Crystal	Symmetry	System	Functional	Tensile surface stress averaged over directions [N/m]
CrFe2Rh	No. 139	(101) facet, terminated by a half layer of Cr, with Fe beneath	r²SCAN	1.5
Nb2PtGa3	P63/mmc	(10-11) surface, ending in half a plane of Pt over 2 Ga	r²SCAN	1.9
Hf	No. 194	(10-10) facet, terminated by a half layer of Hf, with Hf beneath	r²SCAN	1.7
RuGa3	No. 136	(111) facet, terminated by a half layer of Ga, with Ga beneath	r²SCAN	1.4